Calculated properties

## NbPt2Se3 [P21/m]
r2SCAN+rVV10 results
colour CIELAB (L*): 71
colour CIELAB (a*): -4
colour CIELAB (b*): 0.00
colour CIELAB (C*): 4

## Er2Al [Pnma]
DFT (r2SCAN) results
colour CIELAB (L*): 78
colour CIELAB (a*): -2
colour CIELAB (b*): 3
colour CIELAB (C*): 4

## CaMg11Al [C2/m]
DFT (r2SCAN) results
colour CIELAB (L*): 93
colour CIELAB (a*): 0.00
colour CIELAB (b*): 0.00
colour CIELAB (C*): 0.00

## YIrGa3 [Pm-3m]
DFT (r2SCAN) results
colour CIELAB (L*): 75
colour CIELAB (a*): 0.00
colour CIELAB (b*): -1
colour CIELAB (C*): 1

## CaSc5Bi6 [C2/m]
r2SCAN+rVV10 results
colour CIELAB (L*): 72
colour CIELAB (a*): -1
colour CIELAB (b*): -1
colour CIELAB (C*): 1

## Ba2Cu3Al5 [Ibam]
DFT (r2SCAN) results
colour CIELAB (L*): 77
colour CIELAB (a*): 4
colour CIELAB (b*): 2
colour CIELAB (C*): 4

## SrIn4Ge2 [Cmmm]
DFT (r2SCAN) results
colour CIELAB (L*): 88
colour CIELAB (a*): 0.00
colour CIELAB (b*): 2
colour CIELAB (C*): 2

## Sm3Rh2 [R-3]
DFT (r2SCAN) results
colour CIELAB (L*): 80
colour CIELAB (a*): -1
colour CIELAB (b*): 0.00
colour CIELAB (C*): 1

## Y2ZnGa3 [P3m1]
DFT (r2SCAN) results
colour CIELAB (L*): 77
colour CIELAB (a*): -1
colour CIELAB (b*): 3
colour CIELAB (C*): 3

## Mg2Pd3Ag2 [R-3m]
DFT (r2SCAN) results
colour CIELAB (L*): 81
colour CIELAB (a*): 3
colour CIELAB (b*): 6
colour CIELAB (C*): 6

## orthorhombic CuS [Cmcm]
DFT (r2SCAN) results
colour CIELAB (L*): 51
colour CIELAB (a*): -5
colour CIELAB (b*): -15
colour CIELAB (C*): 16

## YPt7Ge2 [I4/mmm]
DFT (r2SCAN) results
colour CIELAB (L*): 79
colour CIELAB (a*): 2
colour CIELAB (b*): -2
colour CIELAB (C*): 3